Simulation summary

Compound & Space group & System & Theory & Hydrostatic tensile stress at a mean linear strain of 0.8% [GPa] & Hydrostatic tensile stress at a mean linear strain of 2% [GPa] & Hydrostatic tensile stress at a mean linear strain of 4% [GPa] & Hydrostatic tensile stress at a mean linear strain of 6% [GPa] & Hydrostatic tensile stress at a mean linear strain of 8% [GPa] & Hydrostatic tensile stress at a mean linear strain of 10% [GPa] \\
\hline
TaAl3 & I4/mmm & D022 structure, in hydrostatic tension & PBEsol & 3.16 & 7.30 & 12.8 & 16.9 & 19.8 & 21.7 \\